Computed values

Task: estimate the PBEsol on HSE06 geometries result for O on P's site next to Zn on Ga's site in zinc-blende GaP (F-43m) (charge -1, spin 1/2, about Cs symmetry, nucleus: Zn with 1 O at 2.12 Å and 3 P at 2.38 to 2.40 Å, part of the defect, 3.61 Å from the atom with the most spin) (remark: this charge is never the stable one; rough, as it's sensitive to the k-mesh; the isotropic part lacks core polarization).
Answer: isotropic ⁶⁷Zn hyperfine coupling a 3.56 MHz and axial ⁶⁷Zn hyperfine coupling b (A∥ = a + 2b) 1.01 MHz

Q: What does r2SCAN meta-GGA give for an O atom (bonded to 3 Ga; 3.23 Å from the defect) at an O vacancy holding one H (charge +1; as H on metal; the missing O was bonded to 1 In and 2 Ga; nearest metals Ga at 1.9 Å, Ga at 2.1 Å, In at 2.2 Å, Ga at 3.6 Å and Ga at 3.6 Å) in amorphous InGaO_x (In/Ga = 1/5) (remark: such values missed their lab check; a learned potential made the glass)?
A: The quadrupole coupling C_Q of ¹⁷O is 5.25 MHz and the field-gradient asymmetry η is 0.33.

Q: What does DD-RSH-CAM give for Se on O's site in YAG (Y3Al5O12) (Ia-3d) (remark: this charge state isn't settled)?
A: The distance from the Se atom to its nearest neighbour, Al (charge -1) is 2.20 Å and the displacement of the Se atom from the lattice site (charge -1) is 0.25 Å.

Task: estimate the r2SCAN+rVV10 result for a short-circuited metal-insulator-metal stack (metal: Mo(110), insulator: wurtzite Al0.67Sc0.33N(0001)) (8 cation planes thick, ordered alloy with zigzag chains of the rarer cation, bcc Mo strained to fit the film, single domain, with Ga in place of all the outermost cations at its top interface, polarized toward the top interface, at the interface that the polarization points toward) (remark: not checked against measurements).
Answer: distance from the film's outermost cations to the electrode's first plane 2.45 Å, buckling of the electrode's first plane 0.53 Å, Bader charge of the nearer half of the electrode 0.57 e/nm², mean Bader charge of the film's outermost N -1.69 e and greatest height of the film's N beyond its outermost cations -0.37 Å